{"compound": "ZB ZnS(110) at a coverage of 1 H2S per top-layer Zn (2/3 as H2S*, 1/3 as SH* + H*)", "system": "loss peak (mostly the S-H stretch of weakly hydrogen-bonded SH bonded to three Zn) in the infrared difference spectrum (after less before, reacting groups only, field normal to the surface, 20 cm-1 line width) of the step S-H* + HfCl4 → S-HfCl3* + HCl, A_cell = 1.2 nm²", "method": "r²SCAN+rVV10", "remark": "not checked against measurements; the product may have lower forms", "infrared (IR) absorption intensity lost per simulation cell, as for one line of the same height [km/mol]": 4.1}
{"compound": "clean (110) surface of molybdenum", "system": "loss peak (mostly the C-H stretch of CH3 bonded to Mo and Si) in the infrared difference spectrum (after less before, reacting groups only, field normal to the surface, 20 cm-1 line width) of the step Cl* + SiMe3* → SiMe3Cl (earlier: SiMe3Cl dissociates at its bond to Cl), A_cell = 1.1 nm²", "method": "r²SCAN+rVV10", "remark": "not checked against measurements; the product may have lower forms", "infrared (IR) absorption intensity lost per simulation cell, as for one line of the same height [km/mol]": 5.8}
{"compound": "(0001) surface of β-Si3N4 bearing 6.0 NH2 and 6.0 NH per square nanometer", "system": "loss peak (mostly the bend of NH bonded to two Si) in the infrared difference spectrum (after less before, reacting groups only, field normal to the surface, 20 cm-1 line width) of the step N-H* + Si(nPr)Cl3 → N-Si(nPr)Cl2* + HCl, A_cell = 1.5 nm²", "method": "r²SCAN+rVV10", "remark": "not checked against measurements; the product may have lower forms", "infrared (IR) absorption intensity lost per simulation cell, as for one line of the same height [km/mol]": 21}
{"compound": "otherwise H-passivated (110) surface of Si", "system": "loss peak (mostly the symmetric Si-H stretch of SiH3 bonded to Si) in the infrared difference spectrum (after less before, reacting groups only, field normal to the surface, 20 cm-1 line width) of the step SiH3* → SiH* + H2(g) (at two bonded surface atoms (Si-SiH3 and Si-H)), A_cell = 1.3 nm²", "method": "r²SCAN+rVV10", "remark": "not checked against measurements; the product may have lower forms", "infrared (IR) absorption intensity lost per simulation cell, as for one line of the same height [km/mol]": 28}